Computed values

Formula; Symmetry; System; Method; Remark; Result; experiment
IrCuAl2; Cmme; Si substituting for Al (12-fold site), 1 in 24; PBEsol; -; electronic DOS in a window of about ±0.4 eV centered on the Fermi energy 0.142 states/eV per atom; -
ordered Hf0.5Zr0.5TiCN; C2/m; -; PBEsol; -; K0 262 GPa; -
WTiSi2 (100); Pmn21; 4.0 Å slab; r2SCAN; -; computed band gap Eg 0.00 eV; -
Hf2Ni4ZnGa (10-10); P-3m1; 10.5 Å slab; PBEsol; -; surface energy 2.61 J/m2; -
1T-SnS2; -; Si incorporated on the Sn sublattice, x_Si = 11.1%; rVV10; -; "computed largest energy gap near the Fermi level 0.982 eV; computed E_gap (HOMO-LUMO) 0.982 eV"; SnS2 (P-3m1): band gap = 2.22 eV (single crystal, n-type, grown by chlorine vapor transport)
Mg2BeCdS4; R3m; neutral Be vacancy (site 1 of 2), 64-atom supercell, elemental reference states; HSE06; -; defect formation enthalpy ΔHf 4.13 eV; -
YAu2Si2; I4/mmm; neutral interstitial Au, 25-atom supercell, elemental reference states; PBEsol; -; defect formation enthalpy ΔHf 2.38 eV; -
LiAgCuPS4; Aem2; -; HSE06; -; "ρ 3.557 g/cm^3; average nearest-neighbor distance ⟨dNN⟩ 2.197 Å; unit-cell edge length a 7.947 Å; lattice constant b 7.788 Å; c-axis length 10.18 Å; avg. distance from Ag to its 4 NNs 2.533 Å"; -
Ba2AuP; -; (110) film, about 8 Å thick (on the ordered crystal's own axes), with Bi for the outermost P; TASK; -; ionization energy 2.69 eV; -
Fe2Bi3SbF16; Cm; -; r2SCAN; -; ΔEf -2.49 eV per atom; -
NbRh5Si; P4/mmm; neutral Si vacancy, calculated in a cell of 28 atoms; r²SCAN+D3(BJ)+SOC; -; electronic DOS in a window of about ±0.4 eV centered on the Fermi energy 0.812 states/eV per atom; -
NbW (010); Cmmm; 11.3 Å slab; r2SCAN; -; work function Φ 4.67 eV; -
MnZnTi2O6; R3; neutral O vacancy (site 2 of 2), calculated in a cell of 40 atoms; HISS; -; "computed largest energy gap near the Fermi level 2.270 eV; computed E_gap (HOMO-LUMO) 2.270 eV; net magnetic moment of the simulation cell (spin only) 20 μB; largest on-site spin moment 4.367 μB"; -
NbV4W5; P4/mmm; (110) surface, 4.4 Å film; r2SCAN; -; work function Φ 4.67 eV; -
NiSeS (001); P213; 14.2 Å slab; r2SCAN; -; electronic DOS in a window of about ±0.2 eV centered on the Fermi energy 0.706 states/eV per atom; -
Sc3Ge2; R-3; Ta incorporated on the Sc sublattice (13-fold site), 1 out of 18; r2SCAN; -; substitution energy E_sub 1.40 eV; -
Ta5WTiC7; R3m; Nb incorporated on the Ta sublattice (site 5 of 5), x_Nb = 5%; r2SCAN; -; "unit-cell edge length a 3.136 Å; average distance from the dopant site to its 6 nearest neighbors 2.241 Å"; -
NaTlS3; Cm; neutral Tl vacancy, 30-atom supercell, elemental reference states; HSE06; doubtful: it includes the strain energy of another functional's geometry; defect formation enthalpy ΔHf 1.43 eV; -
La2YAlO6; R-3; Ca incorporated on the Y sublattice, 1 out of 4; BLYP; doubtful; "net magnetic moment of the simulation cell (spin only) 0.230 μB; largest on-site spin moment 0.011 μB"; -
HfAu5 (100); C2/m; 13.2 Å slab; r2SCAN; -; work function Φ 4.97 eV; -
CaAu2Zn5; Immm; -; r²SCAN+SOC; -; electronic DOS in a window of about ±0.2 eV centered on the Fermi energy 0.362 states/eV per atom; -
SrSbO3; C2/m; -; mTASK; doubtful; harmonic mean of the directional hole effective masses 0.776 m₀; -
Au2AgInSb; P3m1; -; r²SCAN+SOC; doubtful: it includes the strain energy of another functional's geometry; ΔEf -0.05 eV per atom; -
HfMoSb4; Cm; neutral Mo-on-Hf antisite, calculated in a cell of 48 atoms; PBEsol; -; computed E_gap (HOMO-LUMO) 0.000 eV; -